Computed values

Ce_Ga-doped α-Ga2O3 (R-3c) at 6.25% Ga-site occupancy (2.6×10^21 cm^-3), periodic dopants in charge state q = 0, undoped lattice parameters from r2SCAN, w/o SOC
functional: LAK on r2SCAN geometries
remark: not checked against measurements; one dopant per cell can't show mixed charge states; dopant states pin the Fermi level, so the carrier count is an estimate
number of free electrons per dopant: 0.02

AlSb (space group F-43m) doped with 2.7×10²⁰ cm⁻³ Te occupying 1.56% of the Sb sublattice, neutral dopant repeated periodically, cell clamped at the dopant-free r2SCAN+rVV10 lattice, SO coupling ignored
functional: r²SCAN
remark: not checked against measurements
number of free electrons per dopant: 1

BAs (F-43m) with Si on 1.56% of the B sites (5.7×10²⁰ cm⁻³), periodic array of neutral dopants, at the undoped r2SCAN lattice, no spin-orbit coupling
functional: r²SCAN
remark: not checked against measurements
number of free electrons per dopant: 1

diamond (Fd-3m) with Sb on 1.56% of the C sites (2.8×10²¹ cm⁻³), periodic array of neutral dopants, at the undoped r2SCAN lattice, no spin-orbit coupling
functional: LAK on r2SCAN geometries
remark: not checked against measurements
number of free electrons per dopant: 1

Cl_S-doped HfS2 (P-3m1) at 5.56% site fraction, 1.7×10²¹ Cl/cm³, periodically doped bulk layered solid, neutral dopants, cell held at the pristine r2SCAN+rVV10 size and shape, no spin-orbit interaction
functional: HSE06 on r2SCAN+rVV10 geometries
remark: not checked against measurements
number of free electrons per dopant: 1
computed band gap of the undoped host: 1.851 eV

BP (space group F-43m) doped with 6.7×10²⁰ cm⁻³ Te occupying 1.56% of the P sublattice, periodic dopants in charge state q = 0, undoped lattice parameters from r2SCAN, w/o SOC
functional: LAK on r2SCAN geometries
remark: not checked against measurements
number of free electrons per dopant: 1

tin-doped cubic BN (space group F-43m), 6.25% B-site substitution, 5.3×10²¹ cm⁻³, periodic dopants in charge state q = 0, undoped lattice parameters from r2SCAN, w/o SOC
functional: TASK on r2SCAN geometries
remark: not checked against measurements
number of free electrons per dopant: 1

BAs (F-43m) with 6.25% of the As atoms replaced by Te (2.3×10²¹ cm⁻³), periodic dopants in charge state q = 0, undoped lattice parameters from r2SCAN, w/o SOC
functional: LAK on r2SCAN geometries
remark: not checked against measurements
number of free electrons per dopant: 1